Computed values

Compound; System; Method; Remark; Energy relative to the mean of the two neighbouring charge states, positive if this form is never stable, counting only the hydride at -1 [eV]
amorphous In-Zn-O with In:Zn = 2:1; "interstitial H (charge 0; as H on metal; nearest metals Zn at 1.7 Å, In at 2.3 Å, Zn at 2.4 Å, Zn at 2.6 Å and In at 3.2 Å)"; HSE06; "not checked against measurements; a learned potential made the glass; the structure isn't a minimum in HSE06"; 2.25